According to r2SCAN-D4//ωB97X-D3(BJ), the gas-phase reaction Si(CH3)3(NHSi(CH3)3) + Si(OH)(OSiH3)3 → Si(CH3)3(OSi(OSiH3)3) + Si(CH3)3(NH2) (second reactant: a molecular model of a lone silanol; surface modeled: silica) (remark: not checked against measurements) has an enthalpy of activation at 298 K (singlet pathway, from separated reactants) of 48.8 kJ/mol.
At the HSE06 level, the As vacancy in zinc-blende gallium arsenide [F4̄3m, No. 216] (charge 0, spin 1/2, about Cs symmetry, nucleus: Ga with 4 As at 2.45 to 2.46 Å, 4.13 Å from the atom with the most spin) (remark: this charge is never the stable one; the isotropic part lacks core polarization) shows an isotropic hyperfine parameter a(⁶⁹Ga) of 113 MHz and a b(⁶⁹Ga) (axial hf term, A∥ = a + 2b) of 5.32 MHz.
At the rev-vdW-DF2 level, SiH₃N(C(CH₃)(NCH₃))(CH₃) on Si-terminated NiSi₂(111) (remark: this method missed its lab check on binding energies) shows a ΔG_ads (harmonic approximation, 200 °C, 10 Pa) of 0.40 eV, a ΔG_ads (harmonic approximation, 300 °C, 10 Pa) of 0.70 eV and a ΔG_ads (harmonic approximation, 400 °C, 10 Pa) of 1.00 eV.
At the one-shot HSE06 on r2SCAN+rVV10 orbitals and geometries level, free-standing Al₂O₃(100) (θ parent phase, C2/m, thickness of 6 cation layers) (indexed on a 11.8 × 2.9 × 5.6 Å cell, 2×1 cell, with 2 × (O replaced by NH) on each face per 33 Å² cell) (remark: this method missed its lab check; sensitive to the arrangement of H; the k-mesh can miss a band edge) shows an IE from the bulk valence band edge (two-face mean) of 6.65 eV.
At the PBE0-D3(BJ) level, gaseous WOCl4(OH2) shows a magnitude of the dipole moment of 3.59 D, an E_HOMO of -8.70 eV, a calculated H-L gap of 4.11 eV, a ZPE of 89.1 kJ/mol, a standard-state entropy at 298 K of 446 J/(mol K) and a harmonic vibrational frequency of the most intense IR band of 370 cm⁻¹.
At the PBEsol (partly with r2SCAN force constants) + T-matrix and Boltzmann transport level, Y on a lattice site in diamond-cubic germanium (charge state -1, off-center Y, free-carrier scattering neglected) (remark: the same calculation in r2SCAN missed its lab check on dopants that give free carriers; rough, as it's largely extrapolated to long waves; from a small supercell, whose images affect the defect strongly; the host's gap nearly or wholly closes in this functional; rough, as an atom is too loosely held to be harmonic; rough, as it relaxed to another structure than r2SCAN's; that move may be an artifact of one k-point; rough, as its distortion may be an artifact of one k-point) shows a phonon heat conductivity for 1 × 10²¹ defects per cubic centimeter at 300 K of 5.08 W/m-K.
At the transition-state theory on optB88-vdW//r2SCAN+rVV10 level, the reaction MoCp2H2 → MoH2(C5H5)* + C5H5* (MoCp2H2 = bis(cyclopentadienyl)dihydridomolybdenum) at a full inhibitor layer of butanethiol (bound by BuSH → C4H9S* + ½ H2; 5.6 per nm²) on clean TiN(100) (supercell area 1.78 nm², p_gas = 10 Pa) (remark: not checked against measurements; from a constrained structure, not a true saddle; the inhibitors move aside, over an unknown barrier; the reference layer relaxed to a lower form; with estimated vibrations) shows a log10 of the surface reaction rate constant relative to the adsorbed state, k in s⁻¹, T = 250 °C of -64.1.
According to r2SCAN, a Zn atom (bonded to 4 O; 3.50 Å from the defect) at interstitial H (charge -1; as a hydroxyl; nearest metals Zn at 2.5 Å, Ga at 2.6 Å, Zn at 2.6 Å, Zn at 2.6 Å and Zn at 2.6 Å) in amorphous Ga-Zn oxide (Ga:Zn = 1:1) (remark: not checked against measurements; a learned potential made the glass; it may ionize in a larger cell; metals trap two of the electrons, and in HSE06 such forms are almost never as stable as charge +1; includes a lasting rearrangement of the glass; without the cell's charged background, about 0.2 eV higher per unit of positive charge; with the core hole its sign may differ) has an initial-state Zn 1s core-level binding energy shift relative to the Zn average in the defect-free film of 0.37 eV and a ΔE_B(Zn 1s, initial state) with respect to the same site in the defect-free cell of 0.09 eV.
At the harmonic transition-state theory on RPBE//rev-vdW-DF2 level, the reaction Ta(CH2)(CH3)* → Ta(CH3)* + CH2* on Si-terminated TaSi2(10-12) (remark: the surface itself rearranges) shows a log10 k_b (s⁻¹ per site, unit coverages) at 300 °C of 3.7.
According to HSE06 on r2SCAN geometries, a Zn atom (bonded to 5 O at 1.97 to 2.22 Å) in amorphous In-Zn oxide (In:Zn = 1:3) (defect-free, quenched sample 2) (remark: such values missed their lab check; a learned potential made the glass) has a ⁶⁷Zn quadrupolar coupling constant C_Q of 20.9 MHz.
According to HSE06, F on O's site next to a vacancy of Sn in rutile SnO2 [P42/mnm] (charge -2, spin 1/2, about C1 symmetry, nucleus: Sn with 6 O at 2.02 to 2.08 Å, 2.07 Å from the atom with the most spin) has a N↑ − N↓ in the atom's Voronoi cell of -0.007 electrons, an integrated s spin density inside the atomic PAW sphere of -0.006 electrons, a p contribution to the site's PAW-sphere spin magnetisation of -0.008 electrons and a f component of the site's PAW-sphere spin magnetisation of 0.003 electrons.
At the r2SCAN level, Cl at the Σ9 (114)[1-10] symmetric tilt grain boundary in fcc Cu (most stable site, one solute atom per 1.08 nm²) shows a nearest Cu neighbor distance of the Cl solute of 2.59 Å, a Bader charge of solute Cl of -0.60 e and a V_Voronoi of the Cl solute of 14.2 Å^3.
At the harmonic transition-state theory on RPBE//rev-vdW-DF2 level, the elementary step Al(CH₃CH(CH₃)O)Cl* → CH₃CH(CH₃)O* + AlCl* on Al₃Ti(110) (Al termination) (remark: the saddle has no imaginary mode on a rigid slab) shows a decadic logarithm of the forward rate coefficient in s⁻¹ at 200 °C of 5.0, a decadic logarithm of the forward rate coefficient in s⁻¹ at 300 °C of 6.4, a decadic logarithm of the forward rate coefficient in s⁻¹ at 400 °C of 7.3 and a log10 k_b (s⁻¹ per site, unit coverages) at 300 °C of 10.0.
At the a mean-field microkinetic model on rev-vdW-DF2 (worse than guessing on published processes) level, Rh growth on Rh(211) by thermal ALD, half-cycle A: Rh(acac)(CO)₂, half-cycle B: N₂H₄ (doses: 10 Pa for 2 s then 100 Pa for 10 s, with 5 s purges, acac: acetylacetonate) (remark: this model missed its lab check; every site acts as a step edge in the model; the precursor already loosens a ligand as it lands; the model has no sink for the precursor's carbon, so any that stays limits growth; no sign that the precursor is stable; the precursor may go on decomposing, so the real window may end far lower; the film may be impure; the window has gaps) shows a high-temperature end of the ALD window for a scan from 50 to 400 °C of 400 °C.
At the PBE0-D3(BJ)//ωB97X-D3(BJ) level, the gas-phase protolysis Ir(MeCp)(chd) + HI → Ir(chd)I + MeCpH (MeCpH: 1-methylcyclopentadiene, chd: 1,3-cyclohexadiene) (remark: the same calculation in ωB97M-V missed its lab check on activation energies; the saddle lies below the separated products) shows an enthalpy of activation at 298 K (singlet pathway, from separated reactants) of 67.6 kJ/mol.
At the optB88-vdW//rev-vdW-DF2 level, HCOO adsorbed on the Mo(110) surface precovered with 10.7 × 10^14 F atoms/cm² (in-plane cell area 1.12 nm²) (remark: the same calculation in rev-vdW-DF2 missed its lab check on clean surfaces; the layer rearranges into a higher form than its reference, and a lower one may exist; the layer has a lower arrangement that the search missed) shows a formation energy taking H₂O(g), CH₄(g) and H₂(g) as reference states of 0.03 eV and an adsorption energy difference from the bare surface (positive if weaker) of 0.29 eV.